| compound | symmetry | case | theory | density of electronic states g(E) within roughly 0.4 eV on either side of the Fermi level [states/eV per atom] |
|---|---|---|---|---|
| AuCuAl | No. 40 | In atom occupying an Au lattice site, 1 of 12 replaced | DFT (LDA) | 0.237 |
| Ta2Mo3 | No. 139 | vanadium atom occupying a Mo lattice site (14-fold site), 1 of 15 replaced | optB86b-vdW | 0.632 |